Compound	System	Functional	Remark	Result
SiO2(101) (α-cristobalite, single SiOH: 4.9 nm⁻²)	N atom (in C9H17N2O3Zr; bonded to 2 C and Zr; accepting an H bond from O; one of 2 alike) of the adsorbed product of the step O-Zr(C5H5)(NMe2)2* + O3 → O-Zr(C5H5)(NMe2)(NMeCH2-OOOH)* (earlier: ZrCp(NMe2)3 binds at O-H and loses NMe2 as HNMe2), coverage 0.61 per nm²	HSE06 ΔSCF on r2SCAN+rVV10 geometries	not checked against measurements; the product may have lower forms	ΔEB(N 1s) referenced to the mean of 3 N atoms bonded to 2 C and Zr in gas-phase CpZr(NMe2)3 0.83 eV
AlN(0001) surface with 3/4 of the topmost Al atoms terminated by OH and the remaining 1/4 by H2O	N atom (in C8H26HfN4; bonded to H, 2 C and Hf; donating an H bond to O; one of 2 alike) of reacted Hf(NMe2)4 (turned into C8H26HfN4 (with H2 from the slab, on O)), coverage 1.00 per nm²	PBEsol ΔSCF on r2SCAN+rVV10 geometries	not checked against measurements; the slab has an unscreened polarization field; the surface is metastable, as it has a lower form; other products may be lower	shift of the nitrogen 1s binding energy from that of nitrogen bonded to 2 C and one Hf in tetrakis(dimethylamino)hafnium vapour 2.06 eV
hydroxylated (001) surface of monoclinic HfO2 with 7.6 bridging OH groups per nm²	N atom (in C4H13HfN2O; bonded to 2 C and Hf; one of 2 alike) of the adsorbed product of the step O-Hf(NMe2)3* + H2O → O-Hf(NMe2)2(OH)* + HNMe2 (earlier: Hf(NMe2)4 binds at O-H and loses NMe2 as HNMe2), coverage 0.95 per nm²	HSE06 ΔSCF on r2SCAN+rVV10 geometries	not checked against measurements; the product may have lower forms	shift of the nitrogen 1s binding energy from that of nitrogen bonded to 2 C and one Hf in tetrakis(dimethylamino)hafnium vapour -0.50 eV
bare (0001)-oriented β-Si3N4 surface	N atom (bonded to C and W, and to Si of the surface) of intact adsorbed W(NtBu)2(NMe2)2, coverage 0.67 per nm²	HSE06 ΔSCF on r2SCAN+rVV10 geometries	not checked against measurements; the surface is metastable, as it has a lower form; partly dissociated, with a bond stretched by over 18%; less sure, as electrons probably drifted into a level that the hole pulls down	core-level N 1s binding-energy shift (relative to N bonded to C and W in gaseous W(NtBu)2(NMe2)2) 0.72 eV